Computed values

formula	symmetry	functional	result	experiment
AgBaLaTe3	#63	PBE	calculated smallest direct band-gap energy E_g,dir 1.32 eV	-
CsRb2F6	#71	PBE0	calculated smallest direct band-gap energy E_g,dir 5.31 eV; mass density 3.58 g/cc; energy relative to competing phases 3 meV atom⁻¹	-
GeO2	#164	PBE	calculated smallest direct band-gap energy E_g,dir 3.74 eV	GeO2 (rutile, P42/mnm): band gap = 4.68 eV
RbBi2F7	#166	r2SCAN	calculated smallest direct band-gap energy E_g,dir 5.11 eV	-
LiYFeH6	#216	HSE06	calculated smallest direct band-gap energy E_g,dir 4.03 eV	-
TlBa2TaO6	#225	r2SCAN	calculated smallest direct band-gap energy E_g,dir 3.10 eV	-
AuTeCl	#147	HSE06	calculated smallest direct band-gap energy E_g,dir 1.56 eV	-
matlockite-type CaIF	P4/nmm	HSE06+D3	calculated smallest direct band-gap energy E_g,dir 5.23 eV; mass density 4.49 g/cc; energy relative to competing phases -20 meV atom⁻¹	-
Cr3TeI7	#156	HSE06	calculated smallest direct band-gap energy E_g,dir 1.65 eV	-
BaH(BH4)	#59	HSE06	calculated smallest direct band-gap energy E_g,dir 4.45 eV	-
colquiriite-type LiSrAlF6	-	r2SCAN	calculated smallest direct band-gap energy E_g,dir 8.38 eV	optical gap = 10.4 eV (optical absorption edge)
fluorite-type OsO2	-	HSE06	calculated smallest direct band-gap energy E_g,dir 3.26 eV	-